First-principles data

## SrMgTi2O6 (space group I4mm)
rev-vdW-DF2 results
remark: doubtful
hole conductivity effective mass (directional harmonic mean): 1.460 m_e

## Ti2YScO6 (space group P3m1)
PBE results
volume: 11.4 Å³/atom

## HfNbTi2O8 (space group Cmm2), +1.5% shear strain between [100] and [001]
WC results
magnetic moment: 0.05 μB per atom

## orthorhombic In₂AlP₂As (space group No. 44), under uniaxial strain of -3% in the [010] direction, other dimensions fixed
LDA (VWN) results
calculated bandgap: 0.92 eV